DFT results

hydrogenated amorphous silicon carbonitride (a-SiCN:H, 21 at.% H, Si<sub>46</sub>N<sub>32</sub>C<sub>26</sub>H<sub>28</sub> cell), one CH4 molecule by r²SCAN on r²SCAN+rVV10 geometries (remark: not checked against measurements; the glass is a bond-switching model; for the intact gas, which may also react with the glass; in some cells counted from a lower form of the glass) => activation energy for diffusion, from the most stable site to the top of the easiest path through the glass (median of 5 cells) 2.85 eV
low-k organosilicate glass (SiCOH) with a 1:3 CH3:Si ratio (Si<sub>30</sub>C<sub>10</sub>O<sub>55</sub>H<sub>30</sub> supercell), one N2 molecule by r²SCAN on r²SCAN+rVV10 geometries (remark: not checked against measurements; the glass is a bond-switching model; in some cells what the saddle joins is unconfirmed, or the top is approximate, as no saddle converged, or the barrier is only a lower bound for its path, or a structure isn't fully relaxed) => activation energy for diffusion, from the most stable site to the top of the easiest path through the glass (median of 5 cells) 0.72 eV
Si<sub>28</sub>B<sub>24</sub>N<sub>54</sub>C<sub>8</sub>H<sub>10</sub> model of amorphous SiBCN with 8 at.% hydrogen, one triplet O2 molecule by rev-vdW-DF2 on r²SCAN+rVV10 geometries (remark: not checked against measurements; the glass is a bond-switching model; the search can miss sites where the gas takes an electron or reacts; for the intact gas, which may also react with the glass; may be too low, as a cell with no path isn't counted; in some cells counted from a lower form of the glass, or another electronic state may be lower, or the gas reacts beyond the saddle, or the gas is partly an ion, which semilocal DFT favours, or some of the gas's spin passes to the glass) => activation energy for diffusion, from the most stable site to the top of the easiest path through the glass (median of 4 cells) 1.48 eV
amorphous phase of Al<sub>2</sub>SiO<sub>5</sub>, one He atom by PBE0-D3(BJ) on r²SCAN+rVV10 geometries (remark: not checked against measurements; a learned potential made the glass; in some cells counted from a lower form of the glass) => activation energy for diffusion, from the most stable site to the top of the easiest path through the glass (median of 5 cells) 0.88 eV
hybrid organosilica glass (SiCOH) with CH<sub>2</sub> substituted for one in four bridging oxygens (simulation cell Si<sub>32</sub>C<sub>16</sub>O<sub>48</sub>H<sub>32</sub>), one NO molecule by r²SCAN on r²SCAN+rVV10 geometries (remark: not checked against measurements; the glass is a bond-switching model; the search can miss sites where the gas takes an electron or reacts; in some cells a lower site may be missing) => activation energy for diffusion, from the most stable site to the top of the easiest path through the glass (median of 5 cells) 0.68 eV
sp²-bonded amorphous BN, one Ar atom, diffusion bottleneck of a single cell, in an B9N9 ring, centered 2.13 Å from the closest atom of the guest-free glass, closest contact d(Ar–N) = 2.53 Å by r²SCAN on r²SCAN+rVV10 geometries (remark: not checked against measurements; the glass is a bond-switching model; bonds of the glass change; counted from a lower form of the glass) => activation energy for diffusion, from the most stable site to the top of the easiest path through the glass 1.76 eV
amorphous HfAl2O5, one H2O molecule by r²SCAN+rVV10 (remark: not checked against measurements; a learned potential made the glass; for the intact gas, which may also react with the glass; may be too low, as a cell with no path isn't counted; in some cells counted from a lower form of the glass, or the gas reacts beyond the saddle) => activation energy for diffusion, from the most stable site to the top of the easiest path through the glass (median of 2 cells) 2.56 eV, diffusion activation barrier E<sub>D</sub> with zero-point vibrational energy (deepest well to the highest point on the easiest path through the amorphous matrix, median for 2 cells) 2.58 eV
amorphous phase of Si<sub>2</sub>N<sub>2</sub>O, one Ar atom by r²SCAN+rVV10 (remark: not checked against measurements; a learned potential made the glass; in some cells counted from a lower form of the glass) => activation energy for diffusion, from the most stable site to the top of the easiest path through the glass (median of 5 cells) 4.34 eV, diffusion activation barrier E<sub>D</sub> with zero-point vibrational energy (deepest well to the highest point on the easiest path through the amorphous matrix, median for 5 cells) 4.35 eV
regular-density glassy SiO<sub>2</sub> (structure created by bond switching), one triplet O2 molecule by PBE0-D3(BJ) on r²SCAN+rVV10 geometries (remark: the same calculation in r2SCAN+rVV10 missed its lab check on average over such films; the glass is a bond-switching model; the search can miss sites where the gas takes an electron or reacts; in some cells a structure isn't fully relaxed) => activation energy for diffusion, from the most stable site to the top of the easiest path through the glass (median of 5 cells) 0.82 eV
amorphous phase of Al<sub>2</sub>O<sub>3</sub>, one Ar atom, at the migration bottleneck of one model cell, inside a ring containing 6 Al and 6 O, centre 1.42 Å from the nearest atom of the guest-free glass, minimum guest–host distance 2.45 Å (Ar–Al) by rev-vdW-DF2 on r²SCAN+rVV10 geometries (remark: not checked against measurements; a learned potential made the glass; bonds of the glass change; counted from a lower form of the glass) => activation energy for diffusion, from the most stable site to the top of the easiest path through the glass 3.16 eV
amorphous phase of AlN, one Ar atom by r²SCAN on r²SCAN+rVV10 geometries (remark: not checked against measurements; a learned potential made the glass; in some cells a lower path may be missing, or one of the path's saddles is unconfirmed, so the barrier may be too low, or counted from a lower form of the glass) => activation energy for diffusion, from the most stable site to the top of the easiest path through the glass (median of 5 cells) 4.94 eV